DFT (PBEsol) predicts that Cu2RbCs3P2 (Pm) has a hole eff. mass (directional harmonic avg.) of 0.944 mₑ, a Hill-averaged shear modulus GH of 7.14 GPa, an E_Hill of 19.17 GPa, a highest Γ-point phonon frequency of the simulation cell of 347.4 cm-1, a Poisson's ratio (Voigt–Reuss–Hill average) of 0.343 and a longitudinal sound velocity vl (polycrystalline) of 2.557 km s⁻¹.
PET-MAD-S 1.6 (machine-learned potential) predicts that Y2ZnSi2 (Immm) has a bulk modulus B of 72 GPa.
hybrid DFT (HSE06) gives CdCu2SiSeTe3 (Cm) a lattice constant a of 8.548 Å, a b-axis lattice constant of 8.605 Å, a length of lattice vector c of 7.183 Å, a mass per unit volume of 5.646 g/cm3, a mean NN distance of 2.482 Å and a conventional unit cell angle β of 125.7 deg.
B3LYP gives FeRbF6 (R-3m) an elastic stiffness c44 of 4.65 GPa, a maximum atom-resolved spin moment of 2.537 Bohr magnetons, a Poisson's ratio (Voigt–Reuss–Hill average) of 0.308, a longitudinal sound velocity vl (polycrystalline) of 2.580 km s⁻¹, a transverse acoustic velocity vT in polycrystalline form of 1.359 km s⁻¹ and a θD from elastic constants of 177.3 K.
DFT (PBEsol) gives Hg2MgTe3 (P3m1) an enthalpy of formation of -0.4 eV per atom.
DFT (r2SCAN) gives MoTa2 (Cmcm) a calculated band gap Eg of 0.0 eV.
DFT (PBEsol) gives SiC (C2/m) a highest Γ-point phonon frequency of the simulation cell of 948.4 cm-1.
DFT (r2SCAN) predicts that ordered Ba0.5Sr0.5Cl2 (P4/mmm) has a volume of 31 Å³/atom.